First-principles data

We ran PBEsol on a Te_Sb center (site 3 of 4) in In5GaSb6 (Pmm2, orthorhombic) (substitution level 1/12) and found that its computed gap between filled and empty levels is 0.000 eV.
When an As_Sn center in Nb4SnSe8 (F-43m, cubic) (substitution level 1/4) is calculated with PBEsol (remark: doubtful: the moment doesn't fit the electron count, so bands are partly filled on this k-mesh), the computed gap between filled and empty levels is 0.000 eV.
We ran r²SCAN on a Sn_Sb center in In4PAsSb2 (P-4m2, tetragonal) (substitution level 1/8) and found that its computed gap between filled and empty levels is 0.000 eV.
We ran OFR2 on a Ge_Al center (site 2 of 3) in ordered Ga0.625Al0.375Sb (Cm, monoclinic) (substitution level 1/6) and found that its computed gap between filled and empty levels is 0.000 eV.